Computed values

crystal & symmetry & case & theory & remark & lattice relaxation energy in charge state 0, starting from the relaxed structure of charge state -1 [eV] & Huang-Rhys parameter for charge state 0, from the relaxed geometry of charge state -1 & effective phonon frequency ħΩ for charge state 0 in the 0/-1 configuration coordinate diagram [meV] & lattice relaxation energy in charge state -1, starting from the relaxed structure of charge state 0 [eV] & Huang-Rhys parameter for charge state -1, from the relaxed geometry of charge state 0 & effective phonon frequency ħΩ for charge state -1 in the 0/-1 configuration coordinate diagram [meV] \\
\hline
alpha-alumina & R$\bar{3}$c, rhombohedral & substitutional Fe on the Al site, spin state with total moment 5 μB for defect charge 0 and 4 μB for defect charge -1 & DD-r²SCAN & such values missed their lab check & 1.21 & 14 & 76 & 1.21 & 15 & 74 \\